Simulation summary

TiSi (#65), (010) facet, film 10.3 angstroms in thickness / DFT-PBEsol / electron work function 3.70 eV
Li$_3$Ti$_8$O$_{16}$ (#115), neutral interstitial N atom, 27-atom supercell / DFT-PBEsol (remark: doubtful) / density of states within about 0.4 eV of the Fermi energy 0.243 states/eV per atom
Sb$_4$P$_3$Cl$_3$ (#6), substitutional S on the Cl site (site 6 of 6), 16.7% S doping / DFT-r2SCAN / density of states within about 0.4 eV of the Fermi energy 0.152 states/eV per atom
4H-SiC, substitutional Al on the Si site (site 2 of 2), 1 out of 16 / DFT-PBE / substitution energy E$_{sub}$ 1.64 eV
InGa$_2$Al$_3$N$_6$ (#1) / DFT-PBE / unit-cell edge length a 3.222 Å / cell length b 5.221 Å / lattice parameter c 8.587 Å
alpha-Si3N4 (P31c), neutral N interstitial, 28-atom cell / DFT-PBE / cell spin magnetic moment 1 μ_B / largest local magnetic moment (spin contribution) 0.345 μ_B
Au, film with its surfaces parallel to the (111) planes, approximately 9 Å thick, with Mo on the outermost Au sites / revPBE / magnetic moment per atom 0.00 μB per atom
GeSiO$_4$ (#13), (001) facet, film 7.0 angstroms in thickness / DFT-PBE / ionization energy 7.20 eV
AuTlI$_4$ (#14), 2D sheet, 2 monolayers / TPSS / ionization energy 5.85 eV
InGa2PAs2 (I-4m2), (100) surface, 8.1 Å film / HSE06@PBE / calculated energy gap 1.53 eV
dhcp Co / DFT-PBE / magnetic moment per atom 1.63 μB per atom; vs experiment: Co (hexagonal): saturation moment per atom = 1.715 μB (saturation moment at 0 K)
Sn$_2$GeC$_3$N$_8$ (#6) / DFT-PBE (remark: doubtful) / direction-averaged hole mass m$_h$ (harmonic mean) 4.982 m_0
SnGeSi (#44), (100) facet, 6.2-Å-thick slab passivated with hydrogen / DFT-PBEsol / centre-to-centre vertical distance between the film's highest and lowest atoms other than hydrogen 4.226 Å / d$_{min}$ (non-H atoms only) 2.340 Å
TiWSn$_4$ (#43) / PET-OMAD-S (machine-learned potential) / heat of formation -0.10 eV/atom
In6As5Sb (Cm) / PET-OMAD-S (machine-learned potential) / arithmetic mean of the Voigt and Reuss shear moduli 24.39 GPa / Hill-averaged Young's modulus 63.15 GPa / Poisson's ratio from the Hill-averaged bulk and shear moduli 0.295 / empirically predicted hardness H$_V$ 3.683 GPa / longitudinal sound speed in the polycrystalline material 3.867 km s⁻¹ / v$_t$ (polycrystal) 2.086 km s⁻¹
GeSi$_5$ (#6) / RPBE (remark: doubtful: it includes the strain energy of another functional's geometry) / heat of formation 0.03 eV/atom
MgMnTi$_2$O$_6$ (#146), substitutional Sc on the Ti site (site 2 of 2), 1 out of 8 / DFT-PBE / substitution energy E$_{sub}$ -0.18 eV
NaGa$_4$, film with its surfaces parallel to the (100) planes, approximately 8 Å thick, with Si on the outermost Ga sites / DFT-PBEsol (remark: doubtful) / density of states within about 0.2 eV of the Fermi energy 0.301 states/eV per atom
Cu2InAlO4 (P-3m1), (10-10) surface, 5.3 Å film / r2SCAN+rVV10 / CBM depth below vacuum 4.14 eV
Sb$_2$SeTe$_2$ (#160), 2D sheet, 2 monolayers / PW91 / electron band mass 0.10 m_0
β-Ti$_3$Au / WC / density of states within about 0.4 eV of the Fermi energy 1.132 states/eV per atom
Rb$_3$KSe$_2$Br$_{12}$ (#115) / DFT-PBE / cell volume per atom 35.1 A^3/atom
1T-SnSe$_2$ (#164), 2D sheet, 4 monolayers / HSE03 / calculated minimum vertical band gap 1.339 eV; vs experiment: bulk SnSe2 (CdI2 type, P-3m1): smallest direct gap = 1.62 eV (single crystal, 300 K, forbidden direct transitions, optical absorption edge)
ZrNCl, substitutional I on the Cl site in a sheet, 1 out of 8 / DFT-PBE (remark: doubtful) / CBM depth below vacuum 4.66 eV